DFT results

Q: What does PBE0-D3(BJ)//ωB97X-D3(BJ) give for an intermediate in the formation of RhF5I and HF from RhF6 and HI by vapor-phase protonolysis (quartet, whose only reacting bonds are the old Rh-F and the new H-F) (remark: not checked against measurements)?
A: The enthalpy relative to the separated reactants at 298 K is -209.1 kJ/mol.

Q: What does r2SCAN-D4//ωB97X-D3(BJ) give for the product complex of the gas-phase reaction Al(CH3CH(CH3)O)(CH3)2 + SiF(OH)(OSiH3)2 → Al(OSiF(OSiH3)2)(CH3)2 + CH3CH(CH3)OH (singlet; second reactant: a molecular model of a silanol beside a fluoride; surface modeled: silica) (remark: not checked against measurements)?
A: The enthalpy relative to the separated reactants at 298 K is -150.1 kJ/mol.